DFT results

barium manganese bismuth oxide Ba$_{2}$Mn$_{2}$Bi$_{2}$O in No. 194, calculated at 600 K by r2SCAN+rVV10 → frequency below which heat is carried in 100 nm grains (50%) 48 cm-1, frequency below which heat is carried in 100 nm grains (90%) 73 cm-1
lithium zinc tungsten oxide Li$_{2}$ZnW$_{2}$O$_{8}$ in No. 2, calculated at 600 K by r²SCAN → frequency below which heat is carried in 100 nm grains (50%) 70 cm-1, frequency below which heat is carried in 100 nm grains (90%) 604 cm-1
RuAl$_{2}$ intermetallic in No. 139, calculated at 600 K by r²SCAN → frequency below which heat is carried in 100 nm grains (50%) 156 cm-1, frequency below which heat is carried in 100 nm grains (90%) 323 cm-1
Sc$_{2}$GeBr$_{2}$ in No. 166, calculated at 300 K by r2SCAN+rVV10 → frequency below which heat is carried in 100 nm grains (50%) 71 cm-1, frequency below which heat is carried in 100 nm grains (90%) 157 cm-1
double perovskite Ca$_{2}$CoTeO$_{6}$, calculated at 300 K by r2SCAN+U → frequency below which heat is carried in 100 nm grains (50%) 90 cm-1, frequency below which heat is carried in 100 nm grains (90%) 217 cm-1
CuPtPS$_{2}$ in No. 36, calculated at 600 K by r²SCAN → frequency below which heat is carried in 100 nm grains (50%) 70 cm-1, frequency below which heat is carried in 100 nm grains (90%) 137 cm-1
bismuth ruthenium oxide Bi$_{2}$RuO$_{6}$ in No. 136, calculated at 300 K by r²SCAN → frequency below which heat is carried in 100 nm grains (50%) 63 cm-1, frequency below which heat is carried in 100 nm grains (90%) 211 cm-1
kyanite-type Al$_{2}$GeO$_{5}$, calculated at 300 K by r²SCAN → frequency below which heat is carried in 100 nm grains (50%) 121 cm-1, frequency below which heat is carried in 100 nm grains (90%) 291 cm-1